Calculated properties

A sheet of Hf2TiSe6 (+1% uniaxial strain in its plane, at right angles to a shortest lattice vector) was studied in DFT (PBEsol), where its mean distance to the nearest neighbour equals 2.584 Å, its height between the outermost atoms equals 3.116 Å, its shortest distance from Se to its first shell of neighbours equals 2.564 Å, its longest distance from Se to its first shell of neighbours equals 2.648 Å and its transverse strain in the plane equals -0.191 %.